diamond cubic silicon, Mn_{Si}, charge state 0, 3 unpaired spins by PBEsol (partly with r2SCAN force constants) + T-matrix (remark: not checked against measurements; leaves out scattering by the defect's spin or reorientation; rough, as its electronic state depends on the k-points; rough, as an atom is too loosely held to be harmonic) => phonon-scattering resonance frequency f_res 0.84 THz
cubic aluminum arsenide, O_{i}, uncharged by r2SCAN + T-matrix (remark: not checked against measurements; rough, as an atom is too loosely held to be harmonic) => phonon-scattering resonance frequency f_res 0.55 THz
cubic diamond (carbon), N_{i}, in the q = +1 charge state by HSE06 (partly with r2SCAN force constants) + T-matrix (remark: not checked against measurements; from a small supercell, whose images affect the defect strongly) => phonon-scattering resonance frequency f_res 8.5 THz
zinc-blende indium(III) phosphide (space group F-43m), O_{i}, uncharged by r2SCAN + T-matrix (remark: not checked against measurements; rough, as an atom is too loosely held to be harmonic) => phonon-scattering resonance frequency f_res 0.90 THz
4H-SiC (space group P63mc), Se on C's site, 4H polytype, hexagonal (h) C site, charge +2 by PBEsol (partly with r2SCAN force constants) + T-matrix (remark: not checked against measurements; the defect's scattering is probably a little low; a weak resonance can come from the cell's size) => phonon-scattering resonance frequency f_res 4.9 THz
wurtzite AlN (space group P63mc), V on Al's site, neutral, 2 unpaired electrons by HSE06 (partly with r2SCAN force constants) + T-matrix (remark: not checked against measurements; leaves out scattering by the defect's spin or reorientation) => phonon-scattering resonance frequency f_res 4.8 THz
zinc-blende GeSi (space group F-43m), Mn on Ge's site, ordered model, neutral, 3 unpaired electrons by HSE06 (partly with r2SCAN force constants) + T-matrix (remark: not checked against measurements; leaves out scattering by the defect's spin or reorientation; rough, as its electronic state depends on the k-points; the real, disordered material conducts heat much less well) => phonon-scattering resonance frequency f_res 1.7 THz
beta-gallia (space group C2/m), vacancy on the O sublattice, three-coordinate oxygen site adjoining two Ga-centered tetrahedra, defect charge +2 by HSE06 (partly with r2SCAN force constants) + T-matrix (remark: not checked against measurements; the defect's scattering is probably a little low; a weak resonance can come from the cell's size; a lower structure may have been missed; this charge state may not be the stable one) => phonon-scattering resonance frequency f_res 1.9 THz
wurtzite GaN (space group P63mc), In on Ga's site, neutral by HSE06 (partly with r2SCAN force constants) + T-matrix (remark: not checked against measurements) => phonon-scattering resonance frequency f_res 3.6 THz
zinc-blende indium(III) arsenide (space group F-43m), Al_{In}, uncharged by HSE06 (partly with r2SCAN force constants) + T-matrix (remark: not checked against measurements) => phonon-scattering resonance frequency f_res 2.6 THz
wurtzite beryllia, H_{O}, in the q = +1 charge state by HSE06 (partly with r2SCAN force constants) + T-matrix (remark: not checked against measurements; the defect's scattering is probably a little low; a weak resonance can come from the cell's size) => phonon-scattering resonance frequency f_res 6.2 THz
c-boron phosphide, Sn_{P}, in the q = -1 charge state by r2SCAN + T-matrix (remark: not checked against measurements) => phonon-scattering resonance frequency f_res 4.3 THz
BN (space group F-43m), Zn on B's site, charge -1 by PBEsol (partly with r2SCAN force constants) + T-matrix (remark: not checked against measurements; the defect's scattering is probably a little low; a weak resonance can come from the cell's size) => phonon-scattering resonance frequency f_res 6.7 THz
B3 aluminium phosphide, Y_{Al}, uncharged by r2SCAN + T-matrix (remark: not checked against measurements) => phonon-scattering resonance frequency f_res 2.1 THz
MgO (space group Fm-3m), P on O's site, charge -1 by PBEsol (partly with r2SCAN force constants) + T-matrix (remark: not checked against measurements; the defect's scattering is probably a little low; a weak resonance can come from the cell's size) => phonon-scattering resonance frequency f_res 5.5 THz
beta-silicon nitride, Sb_{Si}, q = -1, Sb displaced from the lattice site on relaxation, similar to a vacancy–interstitial complex by r2SCAN + T-matrix (remark: not checked against measurements; the defect's scattering is probably a little low; a weak resonance can come from the cell's size; this method makes the pure crystal's conductivity far too high) => phonon-scattering resonance frequency f_res 3.3 THz
zinc-blende gallium(III) phosphide, La_{Ga}, uncharged by HSE06 (partly with r2SCAN force constants) + T-matrix (remark: not checked against measurements; from a small supercell, whose images affect the defect strongly) => phonon-scattering resonance frequency f_res 1.2 THz
alpha-aluminium oxide, As_{Al}, defect charge -2, As relaxes away from the ideal site by HSE06 (partly with r2SCAN force constants) + T-matrix (remark: not checked against measurements; the defect's scattering is probably a little low; a weak resonance can come from the cell's size) => phonon-scattering resonance frequency f_res 3.6 THz
zinc-blende GaSb (space group F-43m), C on Sb's site, charge -1 by HSE06 (partly with r2SCAN force constants) + T-matrix (remark: not checked against measurements; the defect's scattering is probably a little low; a weak resonance can come from the cell's size) => phonon-scattering resonance frequency f_res 2.9 THz
c-indium sesquioxide, La_{In}, In(C2) site, q = 0 by r2SCAN + T-matrix (remark: not checked against measurements) => phonon-scattering resonance frequency f_res 2.1 THz
cubic boron arsenide (space group F-43m), O_{i}, uncharged by r2SCAN + T-matrix (remark: not checked against measurements; rough, as an atom is too loosely held to be harmonic) => phonon-scattering resonance frequency f_res 1.5 THz